First-principles data

crystal & symmetry & method & calculated smallest direct gap [eV] \\
\hline
Ba$_{5}$BiSbO$_{2}$ & Cm & HSE06 hybrid DFT & 1.574 \\